First-principles data

Ag2HgSnS2TeSe in P1 | HSE06 | formation energy: -0.30 eV/atom